Computed values

crystal  symmetry  functional  remark  formation energy [eV atom⁻¹]
V2Hf2S7Se  P3m1  GGA-PBEsol  doubtful: it includes the strain energy of another functional's geometry  -1.3
RuRhAl2  P4/mmm  GGA-PBE  doubtful: it includes the strain energy of another functional's geometry  -0.9
CdMnSe2  Cm  GGA-PBEsol  -  -0.4
NiAs2  C2/c  GGA-PBE  -  -0.1
Sr2HfNbO6  P4/mmm  GGA-PBE  -  -3.1
CrNiSb  P-62m  PET-OMat-S (machine-learned potential)  -  0.1
Fe2Co3Mn3  R-3m  SevenNet-0 (machine-learned potential)  -  0.0
BeAl  Pm-3m  revPBE  -  0.3
InAuSe  Cmme  rev-vdW-DF2  doubtful: it includes the strain energy of another functional's geometry  0.1
MnFeCoNi  Pmm2  GGA-PBEsol  -  0.0
In2GaAlS6  R3  GGA-PBEsol  -  -0.7
VSn2Se6  P-3m1  GGA-PBEsol  doubtful: it includes the strain energy of another functional's geometry  -0.4
Bi3AsO7  P-1  SevenNet-0+D3(BJ) (machine-learned potential)  -  -1.4
ScGaAl2N4  P3m1  revPBE  -  -1.0
WSeTe  P-6m2  PBE+D3(BJ)  -  -0.3
Eu2NiIn8  P4/mmm  PBE+U  -  -0.3